Relaxed structures from a DFT study of the aqueous cleavage of the Si-Si bond of Si(SiH3)2F-SiH3 (a cluster model of silicon) by F⁻ with NH4⁺; 3 further explicit waters, its parts already together

They can include metastable forms and fragments. Learned potentials proposed many of the starting structures.

The reactants' complex (2 F, 19 H, 1 N, 3 O and 4 Si atoms, singlet), relaxed in B3LYP-D4 in a continuum of water:
29
pbc="F F F"
F 2.529 -3.045 0.197
Si 1.582 -1.649 0.104
Si 1.613 -1.13 -2.182
Si -0.491 -2.368 0.934
Si 2.732 -0.136 1.476
F 0.255 0.325 -0.021
N -2.038 0.54 -1.406
O -1.026 1.438 2.025
O -3.502 1.362 0.861
O 1.023 2.687 -1.022
H 2.382 -2.142 -2.961
H 2.245 0.195 -2.42
H 0.235 -1.089 -2.74
H -0.473 -3.826 1.241
H -1.578 -2.132 -0.053
H -0.843 -1.649 2.187
H 1.881 0.314 2.609
H 3.162 1.064 0.711
H 3.956 -0.76 2.055
H -2.354 -0.356 -1.792
H -1.104 0.42 -0.94
H -1.966 1.226 -2.163
H -2.715 0.875 -0.68
H -0.502 1.003 1.308
H -0.949 0.842 2.785
H -2.656 1.44 1.372
H -3.881 2.253 0.855
H 0.786 1.806 -0.65
H 1.698 2.491 -1.688

The products' complex (2 F, 19 H, 1 N, 3 O and 4 Si atoms, singlet), relaxed in B3LYP-D4 in a continuum of water:
29
pbc="F F F"
F 2.638 2.386 -0.951
Si 1.145 1.577 -0.541
Si -0.119 2.712 -2.174
Si 1.224 2.229 1.721
Si -2.093 -0.638 2.236
F -0.384 0.693 -0.129
N -1.218 -1.397 -1.689
O 1.744 -1.983 0.86
O 1.801 0.06 -0.955
O -0.295 -3.506 -0.109
H 0.66 3.62 -3.065
H -1.179 3.544 -1.534
H -0.829 1.738 -3.055
H 2.382 3.101 2.072
H 1.295 1.033 2.611
H -0.008 2.973 2.111
H -2.151 0.835 2.373
H -0.699 -1.114 2.382
H -2.642 -1.054 0.923
H -0.94 -0.558 -1.136
H -2.235 -1.409 -1.815
H -0.911 -2.258 -1.17
H -0.767 -1.367 -2.609
H 1.761 -1.229 0.22
H 1.459 -1.587 1.698
H 2.709 0.126 -1.288
H -2.921 -1.25 3.308
H 0.476 -3.015 0.28
H 0.093 -4.263 -0.574

An intermediate (2 F, 19 H, 1 N, 3 O and 4 Si atoms, singlet), relaxed in B3LYP-D4 in a continuum of water:
29
pbc="F F F"
F -0.32 -0.636 0.666
Si -1.09 -1.673 -1.101
Si 0.277 -3.346 -0.194
Si -3.085 -1.237 0.048
Si -0.021 0.155 -2.102
F -1.694 -2.48 -2.485
N -0.919 1.854 1.453
O 1.013 3.547 0.322
O 3.118 1.823 0.107
O 2.149 -0.294 1.516
H 1.693 -2.895 -0.114
H -0.16 -3.699 1.185
H 0.255 -4.598 -1.003
H -4.285 -1.746 -0.675
H -3.276 0.227 0.244
H -3.073 -1.871 1.394
H -0.175 0.162 -3.585
H -0.578 1.438 -1.593
H 1.437 0.148 -1.808
H -0.217 2.511 1.031
H -0.891 1.93 2.475
H -0.703 0.866 1.163
H -1.86 2.103 1.13
H 1.795 2.948 0.196
H 0.74 3.794 -0.575
H 3.198 1.533 -0.815
H 2.794 1.022 0.594
H 1.234 -0.475 1.183
H 2.643 -1.11 1.345

An intermediate (2 F, 19 H, 1 N, 3 O and 4 Si atoms, singlet), relaxed in B3LYP-D4 in a continuum of water:
29
pbc="F F F"
F -0.873 0.201 3.822
Si -0.696 0.713 2.266
Si -1.546 -1.06 0.975
Si 1.421 1.735 2.211
Si 2.221 -1.875 1.099
F -1.813 1.914 2.233
N -0.685 -0.967 -3.118
O 1.465 -0.047 -1.558
O -0.404 1.601 -0.398
O -2.433 1.032 -2.174
H -0.7 -1.394 -0.188
H -1.688 -2.26 1.84
H -2.901 -0.672 0.493
H 2.283 1.234 1.12
H 1.22 3.2 2.034
H 2.102 1.514 3.514
H 1.192 -1.27 2.069
H 1.917 -3.335 1.437
H 3.422 -1.723 2.033
H -0.965 -1.92 -2.863
H 0.191 -0.709 -2.604
H -0.528 -0.922 -4.13
H -1.437 -0.291 -2.839
H 1.793 -0.665 -0.826
H 2.267 0.324 -1.959
H 0.329 1.097 -0.833
H -0.168 2.537 -0.49
H -1.784 1.303 -1.479
H -3.203 0.703 -1.686
